ordered MgTe0.25Se0.75 [R3m], neutral tellurium vacancy (V_Te), tellurium chemical potential at its upper limit | r2SCAN+rVV10 | formation energy before relaxation 4.21 eV | ΔM_net 0.0 μB
cesium gallium selenide CsGaSe3 [P21/c], chlorine on the selenium site (Cl_Se), Wyckoff site 4e at 0.5, 0.67, 0.69, growth conditions giving the lowest defect formation energy | r2SCAN+rVV10 with HSE06 band edges (remark: further charges may be stable) | formation energy in the +1 charge state with the Fermi level at the valence band maximum 0.16 eV | formation energy in the 0 charge state with the Fermi level at the valence band maximum 1.38 eV | formation energy in the -1 charge state with the Fermi level at the valence band maximum 2.42 eV
Ti-Nb-Zn compound Ti6NbZn5 [Cmmm], (010) slab, top layer Ti2Zn2, then Ti2NbZn | r2SCAN | sphere-integrated magnetic moment of the topmost titanium atoms 0.82 μB
cubic BAs [F-43m], Be on B's site next to a vacancy of B | HSE06 | ε(−/0) − E_v 0.44 eV | E_c − ε(−/0) 1.39 eV | ε(2−/−) − E_v 1.05 eV | E_c − ε(2−/−) 0.78 eV | ε(3−/2−) − E_v 1.54 eV | E_c − ε(3−/2−) 0.29 eV
La6SbP2Se3 [C2/m], (100) surface, ending in La over SbSe | r2SCAN+rVV10 | work function Φ 3.09 eV
Mg2CdZnSe4 [I-42m], Se vacancy | r2SCAN+rVV10 with HSE06 band edges | zero-phonon energy for electron capture at a centre of charge +1 1.59 eV | Franck-Condon shift d_FC for capture of an electron by a center of charge +1 1.00 eV | avg. phonon energy (e⁻ capture at q = +1) 15 meV | lower limit on the Huang–Rhys factor for electron capture by a center of charge +1 65.4 | classical electron capture barrier for charge state +1 0.09 eV | emission maximum assuming radiative electron capture by a center of charge +1 0.59 eV
NaCl-type BaS, interstitial barium (Ba_i) | r2SCAN+rVV10 with HSE06 band edges (remark: further charges may be stable) | ε(+/2+) − E_v 2.91 eV | E_c − ε(+/2+) 0.21 eV
B2C2Sc [Pbam], (001) slab, top layer Sc, then B2C2 and, on the other side, top layer B2C2, then Sc | r2SCAN | average surface energy 2.24 J m-2 | mean direction-averaged surface stress (tensile positive) 1.2 N/m